Calculated properties

RPBE run on B substituting for Si at the Σ9 (221)[1-10] symmetric tilt grain boundary in fluorite CoSi2, one solute atom per 1.27 nm² (remark: not checked against measurements) finished: min E_seg vs. substitutional solute in bulk CoSi₂ (E_seg < 0: segregation favored) = -1.03 eV